Calculated properties

| crystal | space group | system | method | remark | result |
|---|---|---|---|---|---|
| Sc4RhAu2Ag | R-3m | (11-20) surface, 9.4 Å film | HSE06 | doubtful: it includes the strain energy of another functional's geometry | surface energy 1.22 J/m² |
| MgLaSn | P63/mmc | - | LDA | - | density of states within about 0.4 eV of the Fermi level 0.510 states/eV per atom |
| CsHg2InSe4 | I222 | (100) surface, 13.7 Å film | WC | - | calculated smallest direct gap 1.868 eV |
| Sc5SiS5 (100) surface | C2/m | 11.0 Å thick | PBEsol | - | density of states within about 0.2 eV of the Fermi level 0.291 states/eV per atom |